Task: estimate the optB86b-vdW result for V₂WSi₂ in P4/mbm, tetragonal.
Answer: volume 13 A^3/atom